DFT results

Cu₂MnNi [I4̄m2] by r²SCAN -> resistivity–mean free path product along the worst axis 11.2 ×10⁻¹⁶ Ω m², transport spin polarization 52 %
Au₂PdZn [I4/mmm] by r²SCAN -> Pd 4d orbital occupancy per atom 9.5, band center ε_4d − EF of occupied Pd states -2.69 eV, Au 5d orbital occupancy per atom 9.8, band center ε_5d − EF of occupied Au states -4.58 eV, Zn 3d orbital occupancy per atom 10, band center ε_3d − EF of occupied Zn states -7.50 eV
Ca2ScAlS5 [Cmc21] by r²SCAN -> splitting of the top two valence bands 0.00 eV
TeTi [I4₁md] by r²SCAN -> elastic constant C11 173 GPa, elastic constant C12 73.7 GPa, elastic constant C13 58.8 GPa, elastic constant C33 144 GPa, elastic constant C44 56.0 GPa, elastic constant C66 94.3 GPa